TmMnO3 in Pnma / r²SCAN+U / TC without 4f moments 84 K / MFA critical temperature neglecting the 4f magnetic moments 134 K / Weiss constant θ without 4f-electron moments 134 K / magnon bandwidth 36 meV / spin-wave exchange stiffness D 30 meV Å² / exchange stiffness 0.86 pJ/m
Co2 Er5 Te2 in Cmcm, No. 63 / r2SCAN meta-GGA / TC without 4f moments 150 K / MFA critical temperature neglecting the 4f magnetic moments 318 K / Weiss constant θ without 4f-electron moments 318 K / magnon bandwidth 348 meV